Computed values

Within r²SCAN, HfPb (space group Cmcm) is found to have a density of states within about 0.2 eV of the Fermi level of 0.543 states/eV per atom and a mean Fermi velocity of 3.451 10⁵ m/s.
Within MS1, TaNb₂ (space group Cmmm) is found to have a density of states within about 0.2 eV of the Fermi level of 1.431 states/eV per atom.
CuIn (space group P6₃/mmc) (-1.5% strain applied along the [11̄00] axis) was studied in r2SCAN+D3(BJ), where its density of states within about 0.2 eV of the Fermi level equals 0.418 states/eV per atom, its mean Fermi velocity equals 10.51 10⁵ m/s, its energy relative to the unstrained cell equals 0.778 meV/atom and its uniaxial stress, positive in tension equals -0.723 GPa.
Within r2SCAN-L, AgCuZnGeTe₄ (space group I4̄) (-1.5% (001) biaxial strain) is found to have a density of states within about 0.2 eV of the Fermi level of 0.082 states/eV per atom.
NbSTe (space group P3m1) was studied in PBEsol, where its density of states within about 0.2 eV of the Fermi level equals 0.798 states/eV per atom.
L12 TiPd₃ (space group Pm3̄m) was studied in PBEsol, where its density of states within about 0.2 eV of the Fermi level equals 0.574 states/eV per atom and its mean Fermi velocity equals 2.061 10⁵ m/s.
MoW₂ (space group Cmme) was studied in PBEsol, where its density of states within about 0.2 eV of the Fermi level equals 0.529 states/eV per atom, its Drude plasma energy (mean over directions) equals 7.682 eV and its resistivity times mean free path, ρλ (mean over directions) equals 7.600 10⁻¹⁶ Ω m².
Within PBEsol, CsCl-type cobalt monosilicide (strained +6.75% in shear between [001] and [110]) is found to have a density of states within about 0.2 eV of the Fermi level of 0.887 states/eV per atom, a mean Fermi velocity of 2.532 10⁵ m/s, a spin polarisation near the Fermi level of -54.44 %, a largest spin moment on one atom of 0.474 μB, an energy relative to the unstrained cell of 12.46 meV/atom and a shear stress of 5.998 GPa.
Within HSE06, CeCoGe3 (space group I4mm) (-0.5% uniaxial strain along [100]) is found to have a density of states within about 0.2 eV of the Fermi level of 0.411 states/eV per atom, an energy relative to the unstrained cell of 0.039 meV/atom and a uniaxial stress, positive in tension of -0.422 GPa.
Within PBEsol, BaMgAl₃ (space group I4̄m2) (-1% strain applied along the [100] axis) is found to have a density of states within about 0.2 eV of the Fermi level of 0.350 states/eV per atom, an energy relative to the unstrained cell of 0.521 meV/atom and a uniaxial stress, positive in tension of -0.718 GPa.
Within r2SCAN-L, CuPSe (space group Pmn2₁) is found to have a density of states within about 0.2 eV of the Fermi level of 0.417 states/eV per atom.
Sr2RuAgN (space group P4/mmm) was studied in r²SCAN, where its density of states within about 0.2 eV of the Fermi level equals 0.372 states/eV per atom, its Drude plasma energy (mean over directions) equals 4.407 eV, its Drude plasma energy (in the basal plane) equals 2.318 eV, its Drude plasma energy (along c) equals 6.892 eV, its resistivity times mean free path, ρλ (mean over directions) equals 17.45 10⁻¹⁶ Ω m² and its resistivity times mean free path, ρλ (in the basal plane) equals 53.56 10⁻¹⁶ Ω m².